crystal & symmetry & theory & result \\
\hline
tetragonal Sr5Tl3 & I4/mcm & r²SCAN & Tl spin moment magnitude (with SOC) 0.10 μ_B \\
cubic V6AlSb & Pm-3 & r²SCAN & V spin moment magnitude (with SOC) 0.20 μ_B; net spin moment μS from a spin-orbit calculation 1.65 μB per formula unit \\
trigonal TlPu2Br6 & P-31m & r2SCAN+U & Pu spin moment magnitude (with SOC) 5.04 μ_B; net spin moment μS from a spin-orbit calculation 10.72 μB per formula unit \\
tetragonal VFe6Sn & P4/mmm & r²SCAN & V spin moment magnitude (with SOC) 1.71 μ_B; net spin moment μS from a spin-orbit calculation 12.88 μB per formula unit \\
hexagonal PuMnGe & P63/mmc & r²SCAN & Pu spin moment magnitude (with SOC) 4.74 μ_B; Mn spin moment magnitude (with SOC) 3.78 μ_B; net spin moment μS from a spin-orbit calculation 1.24 μB per formula unit \\
orthorhombic UFe6Ga6 & Immm & r²SCAN & U spin moment magnitude (with SOC) 2.09 μ_B; net spin moment μS from a spin-orbit calculation 11.94 μB per formula unit \\
monoclinic Cs3UBr6 & P21/c & r2SCAN+U & U spin moment magnitude (with SOC) 2.68 μ_B; net spin moment μS from a spin-orbit calculation 2.90 μB per formula unit \\
rhombohedral Mn3PaSe6 & R3 & r²SCAN & Mn spin moment magnitude (with SOC) 4.26 μ_B; Pa spin moment magnitude (with SOC) 0.37 μ_B; net spin moment μS from a spin-orbit calculation 13.98 μB per formula unit \\
monoclinic SrGaIrO5 & C2/c & r²SCAN & Ir spin moment magnitude (with SOC) 0.61 μ_B \\
orthorhombic K3Pu2Cl8 & Cmmm & r2SCAN+rVV10 & Pu spin moment magnitude (with SOC) 5.03 μ_B; net spin moment μS from a spin-orbit calculation 10.73 μB per formula unit \\
orthorhombic TcI2F2 & Immm & r2SCAN+rVV10 & Tc spin moment magnitude (with SOC) 1.31 μ_B \\
rhombohedral FrUCl6 & R-3m & r2SCAN+U & U spin moment magnitude (with SOC) 1.02 μ_B \\
hexagonal CsCeTeS & P-6m2 & r2SCAN+rVV10 & Ce spin moment magnitude (with SOC) 1.00 μ_B \\
orthorhombic PuFeGeH2 & Cmcm & r²SCAN & Pu spin moment magnitude (with SOC) 3.99 μ_B; Fe spin moment magnitude (with SOC) 2.42 μ_B \\
Rb2CePaS4 & P2/m & r2SCAN+rVV10 & Ce spin moment magnitude (with SOC) 1.07 μ_B; Pa spin moment magnitude (with SOC) 1.11 μ_B \\
orthorhombic TlMnScTe3 & Cmcm & r2SCAN+rVV10 & Mn spin moment magnitude (with SOC) 4.16 μ_B \\
monoclinic Li3Ni2SbO6 & C2/m & r2SCAN+U & Ni spin moment magnitude (with SOC) 1.68 μ_B \\
cubic CeTe & Fm-3m & r2SCAN+rVV10 & Ce spin moment magnitude (with SOC) 1.19 μ_B; net spin moment μS from a spin-orbit calculation 1.35 μB per formula unit \\
orthorhombic BiFe2OsO8 & Cmmm & r2SCAN+U & Fe spin moment magnitude (with SOC) 3.94 μ_B; Os spin moment magnitude (with SOC) 0.42 μ_B \\
monoclinic Ba2CaPuO6 & C2/m & r2SCAN+U & Pu spin moment magnitude (with SOC) 1.94 μ_B \\
CsHgNiCl6 & C2 & r2SCAN+U+rVV10 & Ni spin moment magnitude (with SOC) 1.63 μ_B \\
cubic Fr2LiYbCl6 & Fm-3m & r2SCAN+rVV10 & Yb spin moment magnitude (with SOC) 0.81 μ_B; net spin moment μS from a spin-orbit calculation 0.91 μB per formula unit \\
orthorhombic TlNpSbO6 & Imma & r2SCAN+U & Np spin moment magnitude (with SOC) 0.97 μ_B \\
orthorhombic HfTi5Rh6 & Immm & r²SCAN & Hf spin moment magnitude (with SOC) 0.23 μ_B \\
trigonal Np2AmO6 & P-3m1 & r²SCAN & Np spin moment magnitude (with SOC) 2.33 μ_B; Am spin moment magnitude (with SOC) 4.95 μ_B; net spin moment μS from a spin-orbit calculation 10.59 μB per formula unit \\
RbBe2UCl8 & R-3 & r2SCAN+U & U spin moment magnitude (with SOC) 2.63 μ_B; net spin moment μS from a spin-orbit calculation 2.90 μB per formula unit \\
monoclinic Rb2CeCu3Te5 & C2/m & r2SCAN+rVV10 & Ce spin moment magnitude (with SOC) 0.88 μ_B; net spin moment μS from a spin-orbit calculation 0.73 μB per formula unit \\
trigonal GdHICl & P-3m1 & r2SCAN+rVV10 & Gd spin moment magnitude (with SOC) 6.84 μ_B \\
trigonal PbAm3I8 & P3m1 & r2SCAN+rVV10 & Am spin moment magnitude (with SOC) 6.53 μ_B; net spin moment μS from a spin-orbit calculation 20.54 μB per formula unit \\
tetragonal Sc2CoPt3Si4 & P-4m2 & r²SCAN & Co spin moment magnitude (with SOC) 0.75 μ_B \\
trigonal NiIr2 & P-3m1 & r²SCAN & Ni spin moment magnitude (with SOC) 0.65 μ_B \\
CsPaTe2Cl & P21/m & r2SCAN+rVV10 & Pa spin moment magnitude (with SOC) 0.87 μ_B \\